First-principles data

r²SCAN molecular dynamics predicts that the F PKA in aluminum trifluoride (176-atom α-AlF3 supercell at 0 K, 2-fold Al-coordinated recoil atom, v ∥ [0.86 0.14 -1 0.32], 29° to the nearest bond, b = 0.9 Å for the Al atom 1.6 Å ahead) (remark: not checked against measurements) has an energy stored in the relaxed damage (after a recoil of 29.7 eV) of 5.49 eV.
r²SCAN+rVV10 gives a slab model of the antipolar orthorhombic Pbca Hf0.5Zr0.5O2 (011) surface (free-standing, 8 cation layers) (indices based on a 10.0 × 5.2 × 5.1 Å unit cell, layered Hf/Zr ordering, 6 adsorbed H2O per face, 73 Å² surface cell) (remark: not checked against measurements; some molecules are loosely bound and turn easily; sensitive to the arrangement of H) a change from the bulk in the spacing between cation layers 1 and 2 (counted from the face with the higher vacuum level) of -3.8 %, a change from the bulk in the spacing between cation layers 2 and 3 (counted from the face with the higher vacuum level) of 1.4 %, a change from the bulk in the spacing between cation layers 3 and 4 (counted from the face with the higher vacuum level) of -0.6 %, a change from the bulk in the spacing between cation layers 4 and 5 (counted from the face with the higher vacuum level) of 0.6 %, a change from the bulk in the spacing between cation layers 5 and 6 (counted from the face with the higher vacuum level) of -0.7 % and a change from the bulk in the spacing between cation layers 6 and 7 (counted from the face with the higher vacuum level) of 1.7 %.
r²SCAN gives cleavage along the (101) plane of gallia (C2/m) (monoclinic β-Ga₂O₃ type, a > c > b, β = 104°, non-planar cut, two Ga-terminated faces interlocking by 1.27 Å) (remark: this cut was chosen for its relaxed work, and a flat one may break fewer bonds; on a k-mesh that may miss the band edges) a computed band gap (at a rigid opening of 1.4 Å) of 0.63 eV, a computed band gap (at a rigid opening of 1.9 Å) of 0.17 eV, a computed band gap (at a rigid opening of 2.6 Å) of 0.00 eV and a computed band gap (at a rigid opening of 3.6 Å) of 0.00 eV.
PBEsol ΔSCF on r²SCAN geometries predicts that the O-Be pair (O(i)–Be(Si)) in 4H-carborundum (4H polytype, charge 0, on the Si site with 4 C at 1.89 to 1.90 Å, atom: O with 1 Be at 1.50 Å and 2 C at 1.58 Å, part of the defect) (remark: such values missed their lab check) has a core-level O 1s binding-energy shift (relative to O on C's site at charge +2) of -1.46 eV.